DFT results

1. GdTcRhSi2 in I-4m2, no. 119: DFT (r2SCAN) per-atom electron population of the occupied Rh(4d) states 8.4, normalized first moment of the occupied Rh 4d projected density of states about E_F -3.11 eV, per-atom electron population of the occupied Si(3p) states 2.8, normalized first moment of the occupied Si 3p projected density of states about E_F -3.55 eV
2. LiPtTeO6 in P-31c, no. 163: DFT (r2SCAN) average platinum spin moment with its induced spin polarisation included 0.99 μB